DFT results

Calculations on Ba+Mo co-substituted HfO2 with the tetragonal P42/nmc structure (cation-site fractions: 6.25% Ba, 6.25% Mo) (stress-free, one quasi-random Hf28Ba2Mo2O64 cell) with r²SCAN+rVV10 (remark: this method missed its lab check; the tetragonal cell is distorted, and is tetragonal only on average) yield an energy relative to the polar Pca21 phase of -15.4 meV per formula unit. With HSE06 on r²SCAN+rVV10 geometries, we obtain for the antipolar Pbca phase of Hf0.5Zr0.5O2 with Tb substituted on 12.5% of the cation sites and 3.12% of the O sites vacant for charge compensation (stress-free, one quasi-random Hf14Zr14Tb4O62 cell) (remark: not checked against measurements) an energy relative to the polar Pca21 phase of 1.4 meV per formula unit. With HSE06 on r²SCAN+rVV10 geometries, we obtain for tetragonal (P42/nmc) Hf0.5Zr0.5O2 with Tb on 6.25% of the cation sites and compensating vacancies on 1.56% of the O sites (stress-free, one quasi-random Hf15Zr15Tb2O63 cell) (remark: the same calculation in r2SCAN+rVV10 missed its lab check) an energy relative to the polar Pca21 phase of 21.9 meV per formula unit. With HSE06 on r²SCAN+rVV10 geometries, we obtain for non-polar orthorhombic (Pbcn) HfO2 with Y on 6.25% of the cation sites and compensating vacancies on 1.56% of the O sites, with the dopants filling adjacent cation planes in turn, normal to the polar phase's c axis (stress-free, Hf30Y2O63 cell) (remark: not checked against measurements) an energy relative to the polar Pca21 phase of 20.6 meV per formula unit. With LDA, we obtain for m-Hf0.5Zr0.5O2 (space group P21/c) with substitutional Gd at 12.5% of cation sites and F at 6.25% of anion sites (stress-free, one quasi-random Hf14Zr14Gd4O60F4 cell) (remark: not checked against measurements) an energy relative to the polar Pca21 phase of -31.7 meV per formula unit. Calculations on monoclinic (P21/c) HfO2 with Si on 3.12% of the cation sites and Ti on 3.12% of the cation sites (stress-free, one quasi-random Hf30SiTiO64 cell) with LDA (remark: not checked against measurements) yield an energy relative to the polar Pca21 phase of -52.1 meV per formula unit. Calculations on monoclinic (P21/c) Hf0.25Zr0.75O2 with Mg on 3.12% of the cation sites and compensating vacancies on 1.56% of the O sites (stress-free, one quasi-random Zr24Hf7MgO63 cell) with PBEsol (remark: not checked against measurements) yield an energy relative to the polar Pca21 phase of -53.5 meV per formula unit. Calculations on the antipolar Pbca phase of HfO2 with Ga and V substituted on 9.38% and 9.38% of the cation sites, respectively (stress-free, one quasi-random Hf26Ga3V3O64 cell) with PBEsol (remark: not checked against measurements) yield an energy relative to the polar Pca21 phase of 27.7 meV per formula unit. Calculations on Mg/Nb co-substituted HfO2 (monoclinic, P21/c) with cation fractions of 3.12% and 6.25%, respectively (stress-free, one quasi-random Hf29Nb2MgO64 cell) with HSE06 on r²SCAN+rVV10 geometries (remark: not checked against measurements) yield an energy relative to the polar Pca21 phase of -67.3 meV per formula unit. With r²SCAN+rVV10, we obtain for Hf0.75Zr0.25O2 in the tetragonal P42/nmc structure with Sc replacing 12.5% of the cations, charge-balanced by vacancies on 3.12% of the O sites (stress-free, one quasi-random Hf21Zr7Sc4O62 cell) (remark: this method missed its lab check) an energy relative to the polar Pca21 phase of 11.2 meV per formula unit. With r²SCAN+rVV10, we obtain for Hf0.25Zr0.75O2 in the tetragonal P42/nmc structure with Y replacing 12.5% of the cations, charge-balanced by vacancies on 3.12% of the O sites (stress-free, one quasi-random Zr21Hf7Y4O62 cell) (remark: this method missed its lab check; a more distorted form of the stress-free polar phase is lower) an energy relative to the polar Pca21 phase of -46.9 meV per formula unit. With LDA, we obtain for antipolar orthorhombic (Pbca) Hf0.75Zr0.25O2 with Si on 3.12% of the cation sites (stress-free, one quasi-random Hf23Zr8SiO64 cell) (remark: not checked against measurements) an energy relative to the polar Pca21 phase of -6.5 meV per formula unit. Calculations on Hf0.5Zr0.5O2 in the centrosymmetric orthorhombic Pbcn structure with aluminum substituting for 6.25% of the cations and fluorine for 3.12% of the anions (stress-free, one quasi-random Hf15Zr15Al2O62F2 cell) with r²SCAN+rVV10 (remark: not checked against measurements) yield an energy relative to the polar Pca21 phase of 56.6 meV per formula unit. Calculations on Hf0.25Zr0.75O2 in the tetragonal P42/nmc structure with Sc replacing 6.25% of the cations, charge-balanced by vacancies on 1.56% of the O sites (stress-free, one quasi-random Zr23Hf7Sc2O63 cell) with HSE06 on r²SCAN+rVV10 geometries (remark: the same calculation in r2SCAN+rVV10 missed its lab check) yield an energy relative to the polar Pca21 phase of 25.0 meV per formula unit. Calculations on Ge+Ce co-substituted Hf0.5Zr0.5O2 with the tetragonal P42/nmc structure (cation-site fractions: 3.12% Ge, 3.12% Ce) (stress-free, one quasi-random Hf15Zr15GeCeO64 cell) with PBEsol (remark: the same calculation in r2SCAN+rVV10 missed its lab check) yield an energy relative to the polar Pca21 phase of 14.2 meV per formula unit. Calculations on the non-polar Pbcn phase of HfO2 with 3.12% of the cations replaced by Y and 3.12% by P (stress-free, one quasi-random Hf30YPO64 cell) with PBEsol (remark: not checked against measurements) yield an energy relative to the polar Pca21 phase of 62.4 meV per formula unit. With LDA, we obtain for Ba/Nb co-substituted ZrO2 (monoclinic, P21/c) with cation fractions of 3.12% and 6.25%, respectively (stress-free, one quasi-random Zr29Nb2BaO64 cell) (remark: not checked against measurements) an energy relative to the polar Pca21 phase of -32.0 meV per formula unit.